Calculated properties

SnGeN2 (010) surface (space group #46), 3.8-Å-thick slab; r2SCAN (remark: doubtful: it includes the strain energy of another functional's geometry); surface energy: 1.21 J/m²
Sn4Ge3 (space group C2/m), (001) surface, 6.1 Å film; PBEsol; surface energy: 0.38 J/m²
HfZr2N3 (space group P21/m), (100) surface, 11.2 Å film; MACE-MPA-0 (machine-learned potential); surface energy: 2.34 J/m²
Zn2SSe (11-20) surface (space group #156), 5.9-Å-thick slab; LDA; surface energy: 0.55 J/m²
Mg2STe (010) surface (space group #8), 4.3-Å-thick slab; PBE; surface energy: 0.29 J/m²
TiSi (010) surface (space group #65), 6.3-Å-thick slab; WC (remark: doubtful: it includes the strain energy of another functional's geometry); surface energy: 1.34 J/m²
theta-Al2O3 (100) surface, 5.8-Å-thick slab; PBEsol (remark: doubtful: it includes the strain energy of another functional's geometry); surface energy: 0.69 J/m²; vs experiment: Al2O3 (phase not stated): mean surface energy 0.905 J/m² (polycrystal)
Hf3ZrCN3 (11-20) surface (space group #160), 8.1-Å-thick slab; r2SCAN (remark: doubtful: it includes the strain energy of another functional's geometry); surface energy: 3.13 J/m²
ZnHgTe2 (11-20) surface (space group #160), 9.1-Å-thick slab; PBE; surface energy: 0.13 J/m²
CuInSeS (space group Cc), (010) surface, 4.0 Å film; PBEsol; surface energy: 0.38 J/m²
FeSb2 (001) surface (space group #58), 6.2-Å-thick slab; LDA (remark: doubtful); surface energy: 1.42 J/m²
monoclinic ZrO2 (space group P21/c), (001) surface, 7.8 Å film; PBEsol; surface energy: 1.44 J/m²; vs experiment: ZrO2 (monoclinic, P21/c): mean surface energy 2.9 J/m² (surface enthalpy, hydrated surface, averaged over facets, calorimetry on nanoparticles)